Within r²SCAN+rVV10, 6-atom Ti cluster on the Pt(111) surface (most favorable lying-down configuration) is found to have a closest Ti···Ti contact within the cluster of 3.08 angstrom, a shortest adsorbate–Pt(surface) distance of 2.32 angstrom, a cluster charge by Bader (QTAIM) partitioning of 6.82 e, a Σm_Hirshfeld over the cluster atoms (spin only) of 5.8 μ_B and an adhesion energy relative to the free cluster frozen in its supported geometry (positive = bound) of 29.10 eV.

a 3-atom Ti cluster on W(110), with half a layer of O in threefold hollows (2×1) (lowest form found, including any reaction with the surface) was studied in r²SCAN+rVV10 (remark: may include a change of the surface itself; it reacts with the surface, and a lower structure may well be missing), where its closest Ti···Ti contact within the cluster equals 2.81 angstrom, its shortest adsorbate–O(surface) distance equals 1.82 angstrom, its cluster charge by Bader (QTAIM) partitioning equals 5.04 e, its Σm_Hirshfeld over the cluster atoms (spin only) equals 0.0 μ_B and its adhesion energy relative to the free cluster frozen in its supported geometry (positive = bound) equals 14.97 eV.